Simulation summary

We ran r²SCAN on the CdZnSe2 (11-20) surface (space group P3m1) (thickness t = 6.2 Å) and found that its ionization potential is 6.09 eV.